Calculated properties

Sr3Pd4P4 in Pmmm by r2SCAN -> absorptive part of the interband relative permittivity at 3 eV 7.9, absorptive part of the interband relative permittivity at 5 eV 5.7
Cs4(HSeO4)(HSO4)3 in P1 by r2SCAN shifted to the HSE06 gap -> refractive index n (λ → ∞) 1.55, high-frequency dielectric constant 2.40, index of refraction n for 589 nm light 1.56, long-wavelength birefringence 0.036, birefringence at a wavelength of 589 nm 0.037, V-number 74
BiAtCl2 in C2/m by r2SCAN shifted to the HSE06 gap + spin-orbit coupling -> principal refractive index at 589 nm (36° from a) 2.36, n (λ = 589 nm, E at 45° to c) 3.73, refractive index for 589 nm light polarised parallel to the b-axis 3.69
Yb(SeO3)F in P21/c by r2SCAN -> conduction-band density-of-states effective mass 18 m0, effective conduction band density of states (300 K) 2e+21 cm⁻³, ΔE to next CB (same spin) 0.00 eV, energy offset to the CBM of the other spin channel 4.17 eV, hole effective mass mh* 3.0 m0, hole DOS effective mass 2.8 m0
TaSbS4 in P2/m by r2SCAN+rVV10 -> CIE L* 66, CIELAB red-green coordinate a* 7, b* 7, CIELAB chroma C* 10
Cs2SnSe3 in C2/m by r2SCAN+rVV10 -> EFG Vzz (Sn) -12.9 ×10²¹ V/m², EFG asymmetry (Sn) 0.81
YRuIn in P21/m by r2SCAN -> formation energy -0.41 eV per atom
Cs3Na2LaBr9 in P-3m1 by HSE06 -> calculated energy gap for one spin direction 5.62 eV
SrPd2Bi2 in P21/m by r2SCAN+rVV10 -> 450 nm reflectance 32 %, 550 nm reflectance 45 %, 633 nm reflectance 56 %, 650 nm reflectance 58 %
Na5GeP3 in P21/c by r2SCAN -> E(VB) − E(VB−1) 0.00 eV
SrMg3Al2 in C2/m by r2SCAN -> elastic tensor component C44 27.9 GPa, elastic tensor component C55 27.5 GPa, elastic tensor component C66 35.6 GPa, elastic tensor component C15 -9.6 GPa, elastic tensor component C25 2.9 GPa, elastic tensor component C35 0.3 GPa
Sr2Co(OH)6 in P21/c by r2SCAN+U shifted to the HSE06 gap -> refractive index n (λ → ∞) 1.69, high-frequency dielectric constant 2.87, index of refraction n for 589 nm light 1.71, long-wavelength birefringence 0.006, birefringence at a wavelength of 589 nm 0.006, V-number 54
HfAlSi in Cmcm by r2SCAN -> N(EF) including spin-orbit coupling 0.41 per eV per atom, atomisation energy per atom including spin-orbit effects 5.24 eV per atom
Ca2Ag4ZnGa3 in P-4m2 by r2SCAN -> 450 nm reflectance 72 %, 550 nm reflectance 78 %, 633 nm reflectance 82 %, 650 nm reflectance 83 %
Sc6Fe5Al7 in P63/mcm by r2SCAN -> EFG Vzz (Sc) 1.26 ×10²¹ V/m², EFG asymmetry (Sc) 0.16, magnitude of the Sc quadrupole coupling constant 6.73 MHz, max. NQR freq. (Sc) 1.44 MHz
In2Sn in R-3m by r2SCAN -> formation energy 0.03 eV per atom
NbVNi in Imma by r2SCAN -> calculated band gap 0.00 eV
Ca2CuAu4Al3 in P-4m2 by r2SCAN -> real part ε1 of the complex permittivity for 633 nm light -15, imaginary dielectric function ε2(633 nm) 13
Sr2GeTe4 in Ama2 by r2SCAN+rVV10 -> E(VB) − E(VB−1) 0.00 eV
Sr2InGaSe5 in Cmc21 by r2SCAN+rVV10 -> EFG Vzz (In) 3.00 ×10²¹ V/m², EFG asymmetry (In) 0.02, magnitude of the In quadrupole coupling constant 56.1 MHz, max. NQR freq. (In) 9.34 MHz, EFG Vzz (Ga) -3.34 ×10²¹ V/m², EFG asymmetry (Ga) 0.75
CsIn7S9 in Pmmn by r2SCAN+rVV10 -> energy above the hull (EAH) 0.0 meV per atom, atomization energy per atom 3.63 eV per atom, D_calc 4.65 g/cm3
TlPrMo2O8 in P4/nnc by r2SCAN -> elastic tensor component C11 76.0 GPa, elastic tensor component C12 25.8 GPa, elastic tensor component C13 42.8 GPa, elastic tensor component C33 99.2 GPa, elastic tensor component C44 36.3 GPa, elastic tensor component C66 23.1 GPa
SrPt4Bi12 in Im-3 by r2SCAN+rVV10 -> formation energy -0.28 eV per atom
C30H24N4 in P-1 by r2SCAN+rVV10 shifted to the HSE06 gap -> refractive index n (λ → ∞) 1.93, high-frequency dielectric constant 3.73, index of refraction n for 589 nm light 2.09, long-wavelength birefringence 0.470, birefringence at a wavelength of 589 nm 0.749, direct-transition absorption onset at α = 1 × 10⁴ cm⁻¹ 2.83 eV
Ba2Ru2Ge2C in C2/m by r2SCAN -> avg. Bader vol. (Ba) 27.2 Å3, avg. Bader vol. (Ru) 20.9 Å3, avg. Bader vol. (Ge) 25.4 Å3, avg. Bader vol. (C) 14.0 Å3
Hf2CuZn in Fm-3m by r2SCAN -> avg. Bader vol. (Hf) 16.0 Å3, avg. Bader vol. (Cu) 18.4 Å3, avg. Bader vol. (Zn) 18.8 Å3
Co2FeGeO6 in R3 by r2SCAN+U shifted to the HSE06 gap -> real part of the refractive index at 589 nm with the electric field perpendicular to c 2.41, n (E ∥ c, λ = 589 nm) 2.35
TiIrPd in Cmcm by r2SCAN -> CIE L* 81, CIELAB red-green coordinate a* -1, b* -3, CIELAB chroma C* 3
ZnScGaO4 in Imma by r2SCAN shifted to the HSE06 gap -> refractive index n (λ → ∞) 1.93, high-frequency dielectric constant 3.74, index of refraction n for 589 nm light 1.97, long-wavelength birefringence 0.027, birefringence at a wavelength of 589 nm 0.029, V-number 39
BaHgF6 in R-3m by HSE06 -> largest sphere-integrated Hg moment magnitude 0.59 Bohr magnetons, largest sphere-integrated F moment magnitude 0.23 Bohr magnetons
BaCa2Zn2Sn2 in R-3m by r2SCAN -> N(EF) including spin-orbit coupling 0.10 per eV per atom
C9H12O5 in P21 by r2SCAN+rVV10 -> electron effective mass m* 3.00 m0